At the r2SCAN+D3(BJ) level, monoclinic ordered WS0.75Se1.25 (Pm) (remark: doubtful) shows an electron effective mass of 0.51 m_e. At the GW (G0W0 from r2SCAN) level, orthorhombic SnGaBO4 (Pnma) shows a computed band gap of 4.53 eV. At the r2SCAN level, monoclinic Rb2GeCl4 (C2/m) shows a hole mass (harmonic mean over directions) of 1.786 m_e. At the r2SCAN level, YVNi2Sn2 (R3m) shows a hole mass (harmonic mean over directions) of 1.105 m_e. At the PBEsol level, trigonal RuAgCo (P3m1) (remark: doubtful) shows a formation energy of 0.32 eV/atom. At the HSE06 level, wolframite-type gallium tantalate (P2/c) shows an electron effective mass of 0.85 m_e. According to LAK, trigonal ZnSbAs (P3m1) has a density of states within about 0.2 eV of the Fermi level of 0.362 states/eV per atom and a mean Fermi velocity of 9.384 10⁵ m/s. According to QSGW, tetragonal ordered Ge0.5Si0.5O2 (I4_1md) has a computed band gap of 7.20 eV.